Calculated properties

At the G0W0@ωB97X-D3(BJ)//ωB97X-D3(BJ) level, gaseous PtCl2(CO)2 (name: dicarbonyldichloroplatinum) (remark: not checked against measurements) shows a BE of occupied level 7 (levels counted from the highest, degeneracies grouped) of 12.9 eV, a BE of occupied level 8 (levels counted from the highest, degeneracies grouped) of 13.0 eV, a BE of occupied level 9 (levels counted from the highest, degeneracies grouped) of 13.9 eV, a BE of occupied level 10 (levels counted from the highest, degeneracies grouped) of 17.9 eV, a BE of occupied level 11 (levels counted from the highest, degeneracies grouped) of 18.5 eV and a BE of occupied level 12 (levels counted from the highest, degeneracies grouped) of 20.8 eV. At the r²SCAN molecular dynamics level, a PKA on the Ga sublattice of gallium antimonide (GaSb) in F-43m (bonded to 4 Sb, 144-atom cell at 0 K, kicked along [-1 -0.72 0.65], 11° from pointing at a bonded neighbour, on a line that passes 0.5 Å from the Sb atom 2.6 Å ahead) (remark: not checked against measurements; the pseudopotentials are a few % off in the closest collision; from the kinematics of one head-on collision with a free atom) shows a minimum hydrogen ion kinetic energy to reach the recoil threshold for any stable defect of 267 eV, a minimum helium ion kinetic energy to reach the recoil threshold for any stable defect of 73.0 eV, a minimum boron ion kinetic energy to reach the recoil threshold for any stable defect of 32.3 eV, a minimum fluorine ion kinetic energy to reach the recoil threshold for any stable defect of 22.3 eV, a minimum argon ion kinetic energy to reach the recoil threshold for any stable defect of 16.2 eV and a minimum arsenic ion kinetic energy to reach the recoil threshold for any stable defect of 15.0 eV. According to optB88-vdW//rev-vdW-DF2, the reaction Ni(iPr-amd)2* → Ni(iPr-amd)* + iPr-amd* on Ni/Si-terminated NiSi(111) precovered with 3.9 Cl per nm² (1.54 nm² cell, iPr-amd: N,N'-diisopropylacetamidinate) (remark: the same calculation in rev-vdW-DF2 missed its lab check on clean surfaces' barriers; the saddle has no imaginary mode on a rigid slab; the layer rearranges into a higher form than its reference, and a lower one may exist; the search may have missed a lower arrangement of the layer; the clean surface was searched harder than the layer; it binds differently on the clean surface; the clean surface's value is doubtful) has a ΔΔE_TS (covered − clean, each vs. gas phase) of 0.84 eV. At the r²SCAN+rVV10//rev-vdW-DF2 level, an adlayer of MeCp on Si-terminated HfSi(210) (axes b < c < a) (2.14 nm² cell) (remark: not checked against measurements) shows an E_f per adsorbate at 0.5 nm⁻² (average, referenced to CH4(g) and H2(g)) of 5.64 eV, an E_f per adsorbate at 0.9 nm⁻² (average, referenced to CH4(g) and H2(g)) of 5.63 eV, an E_f per adsorbate at 1.4 nm⁻² (average, referenced to CH4(g) and H2(g)) of 5.64 eV, an E_f per adsorbate at 1.9 nm⁻² (average, referenced to CH4(g) and H2(g)) of 5.65 eV, an E_f per adsorbate at 2.3 nm⁻² (average, referenced to CH4(g) and H2(g)) of 5.81 eV and an E_f per adsorbate at 2.8 nm⁻² (average, referenced to CH4(g) and H2(g)) of 5.98 eV. According to optB88-vdW on rev-vdW-DF2 geometries, an ordered monolayer of the amine C18H39N (R-NH2 → RNH2*, R = octadecyl) on unfunctionalized ZrN(100) (remark: not checked against measurements; a small difference, which magnifies errors) has a differential reaction energy per molecule from 3.18 to 3.82 molecules/nm² (negative = favorable) of -3.2 eV and a differential reaction energy per molecule from 3.82 to 4.77 molecules/nm² (negative = favorable) of -2.3 eV. At the r²SCAN with HSE06 band edges level, a bromine-on-phosphorus substitution in Al3GaP4 in P-43m (an ordered alloy, in the growth that favours it most, with chemical potentials relative to the elements of -1.52 eV for Br and -1.05 eV for P) (remark: not checked against measurements) shows a formation energy at the VBM for charge state +2 of -0.56 eV and a formation energy at the VBM for charge state 0 of 3.06 eV. At the r2SCAN meta-GGA level, a germanium-on-molybdenum substitution in trimolybdenum silicide (Mo3Si) in Pm-3n (rich limits set by the pure elements or spontaneous vacancies, ignoring other compounds) (remark: not checked against measurements) shows a solution energy of Ge under Mo-rich conditions, relative to bulk Ge of 2.21 eV and a solution energy of Ge under Si-rich conditions, relative to bulk Ge of 1.77 eV. At the rev-vdW-DF2 level, Nb(CH3)3Cl2 on NbSi2(10-12) with Si termination and an I precoverage of 5.2 per nm² (1.53 nm² cell) shows a d_max(Nb-C) within the adsorbate of 2.17 angstrom and a Nb–Cl bond length in the adsorbate of 2.33 angstrom. According to r2SCAN meta-GGA, Zn2SnO4 (P4122) doped to 3.1×10²¹ cm⁻³ with Al on the Zn sublattice (12.5% of sites) (periodic array of neutral dopants, site beside 6 O, at the undoped r2SCAN lattice, no spin-orbit coupling) (remark: not checked against measurements) has a computed band gap of the pristine host of 2.006 eV. According to HSE06 hybrid DFT, substitutional Au on the Si site with added H near the Si4O5N2/Si(001) interface (3.4 Å into the Si from interface 1) (remark: one site in one model; not checked against measurements) has an energy required to remove the H atom to a free neutral atom at fixed defect charge +1 of 2.37 eV, an energy required to remove the H atom to a free neutral atom at fixed defect charge 0 of 2.46 eV, an energy required to remove the H atom to a free neutral atom at fixed defect charge -1 of 2.25 eV, an energy required to remove the H atom to a free neutral atom at fixed defect charge -2 of 2.29 eV, a binding energy relative to an isolated H atom with the Fermi level at the Si valence band maximum (positive = bound) of 2.37 eV and an Eb vs. free H atom (EF at Si midgap, positive if bound) of 2.41 eV. According to GGA-PBEsol, the band of the skeletal bend at N bonded to two C, Ga and Hf (mixed with the skeletal bend at Ga bonded to four N; one mode per cell) at the reacting site after the step Hf(NMe2)4 → Hf(NMe2)3* + NMe2* on GaN(10-10), clean surface (1.0 nm² cell) (remark: not checked against measurements; the product may have lower forms; rough, from few k-points) has an in-plane IR intensity per cell (x + y) of 54 km/mol. According to RPBE//rev-vdW-DF2, Mo((CH3)3CN)2(N(CH3)2)2 adsorbed on Mo(321) precovered with 5.4 CH3 per nm² (1.67 nm² cell) (remark: the same calculation in rev-vdW-DF2 missed its lab check on clean surfaces; the layer rearranges into a higher form than its reference, and a lower one may exist; an adsorbed state may be short-lived; the search may have missed a lower arrangement of the layer) has an E_ads (negative if bound) of 3.73 eV and an adsorption energy relative to that on the clean surface (positive = destabilized) of 4.47 eV.